Simulation summary

formula	symmetry	system	method	remark	maximum PF/τ at room temperature [×10¹⁰ W/(m K² s)]	maximum PF/τ at 600 K [×10¹⁰ W/(m K² s)]	maximum PF/τ at 900 K [×10¹⁰ W/(m K² s)]
TmBi2O4Cl	P4/mmm	electron carriers	r²SCAN + spin-orbit coupling	-	2.4	6.5	12
Li4Ta3NbO12	R3	p-type transport	r²SCAN + spin-orbit coupling	-	19	28	31
AgZn3InS5	P1	p-type transport	r²SCAN + spin-orbit coupling	-	6.9	17	22
BaPb	Cmcm	electron carriers	r²SCAN + spin-orbit coupling	The undoped crystal's own electrons and holes change the coefficient by 10 μV/K or more up to 10²¹ per cm³ at 300 K, up to 10²¹ at 600 K and up to 10²¹ at 900 K, and the second set's often at heavier doping and lower temperature too. Those values hang on the overlap, and on giving electrons and holes the same relaxation time. r2SCAN can close a real gap. HSE06 gives these bands no gap	0.97	5.7	11
KAl(BH4)4	Fddd	holes	r²SCAN + spin-orbit coupling	-	10	15	17
ZnIn2Se2S2	P1	electron carriers	r²SCAN + spin-orbit coupling	-	1.7	4.6	8.1
Ba2Te3	P-1	p-type transport	HSE06 + spin-orbit coupling	-	15	42	68
Hg2GeO4	Fddd	p-type transport	HSE06 + spin-orbit coupling	-	21	29	30
Ga3AlN4	Cm	electron carriers	r²SCAN + spin-orbit coupling	-	1.9	5.3	9.5
PtSeS	P3m1	p-type transport	r²SCAN + spin-orbit coupling	The undoped crystal's own electrons and holes change the coefficient by 10 μV/K or more up to 10¹⁸ per cm³ at 300 K, up to 10¹⁹ at 600 K and up to 10²⁰ at 900 K, and the second set's often at heavier doping and lower temperature too. Those values, of which some even have their sign reversed, hang on the gap, and on giving electrons and holes the same relaxation time. r2SCAN usually makes a gap too narrow. HSE06 gives these bands a gap of 0.58 eV	11	33	61
RbBiSiS4	P2_1/c	p-type transport	HSE06 + spin-orbit coupling	-	14	19	22
Ga8As7P	F-43m	p-type transport	r²SCAN + spin-orbit coupling	-	9.2	33	60